formula & space group & case & theory & shortest N-Mo distance [Å] & distance of N from the nearest ideal C site (a vacated one) [Å] \\
\hline
Mo$_2$C & Pbcn & bound N–vacancy pair, with the vacancy on the C site,, N adjacent to 6 Mo & r2SCAN & 2.10 & 0.01 \\